Task: estimate the rev-vdW-DF2 result for Cl adsorbed on Al/Co-terminated CoAl(110) (Cl at its most stable site, 1.5 atoms/nm²).
Answer: vibrational frequency of Cl in the fixed host (lowest of three modes) 117 cm⁻¹, vibrational frequency of Cl in the fixed host (middle of three modes) 129 cm⁻¹ and vibrational frequency of Cl in the fixed host (highest of three modes) 230 cm⁻¹

Q: What does DFT-r2SCAN give for one additional Cl atom incorporated in an amorphous W₃₆Si₁₄N₅₀ matrix (in one cell, at the most stable site, with nearby atoms W 2.51, N 2.67, N 2.69, W 2.72, N 2.82 Å away) (remark: a learned potential made the glass)?
A: The vibrational frequency of Cl in the fixed host (lowest of three modes) is 151 cm⁻¹, the vibrational frequency of Cl in the fixed host (middle of three modes) is 233 cm⁻¹ and the vibrational frequency of Cl in the fixed host (highest of three modes) is 273 cm⁻¹.

Task: estimate the DFT-r2SCAN result for an extra Cl atom in amorphous W4N (in one cell, at the most stable site, with nearby atoms W 2.39, W 2.43, W 2.53, W 2.54, W 2.55, W 2.61, W 2.95 Å away) (remark: a most stable site has a host atom moved to another place, and a lower one may have been missed; a learned potential made the glass).
Answer: vibrational frequency of Cl in the fixed host (lowest of three modes) 270 cm⁻¹, vibrational frequency of Cl in the fixed host (middle of three modes) 315 cm⁻¹ and vibrational frequency of Cl in the fixed host (highest of three modes) 345 cm⁻¹